Computed values

Within HSE, Sn2FeH6 (Fm-3m) (cell parameters taken from Pb2FeH6) is found to have a computed band gap of 0.98 eV.
Na3Cl2I (P-3m1) was studied in HSE06@PBE, where its computed band gap equals 3.84 eV.
Within HSE, a 2D sheet of BiSb3S3Te3 (in-plane εxx = εyy = +3%) is found to have a computed band gap of 0.97 eV.
CoMg (P-6m2) was studied in SCAN, where its computed band gap equals 0.00 eV.
GeSi5N8 (Pm) was studied in HSE, where its computed band gap equals 5.42 eV.
rutile (TiO2) ((001) biaxial strain, ε = -1%) was studied in GFN1-xTB (tight binding), where its computed band gap equals 1.46 eV. Experiment gives unstrained TiO2 (rutile, P42/mnm) a band gap of 3.0 eV.
Within HSE, LaYAl2O6 (I-42m) ([100] axis strained uniaxially by -1.6%) is found to have a computed band gap of 5.09 eV.
Within HSE06@PBE, Mg3CdS4 (P-43m) is found to have a computed band gap of 3.59 eV.
Au4N3Cl3 (C2) (uniaxial ε_[010] = +3%, ε⊥ = 0) was studied in GGA-PBEsol, where its computed band gap equals 0.45 eV.
Within HSE, Na4CuPdF8 (P-1) ((001) biaxial strain, ε = +2.4%) is found to have a computed band gap of 3.58 eV.
Within revTPSS, MoAg (Cmmm) is found to have a computed band gap of 0.00 eV.
KCrAs2O7 (C2) was studied in GGA-PBE, where its computed band gap equals 1.58 eV.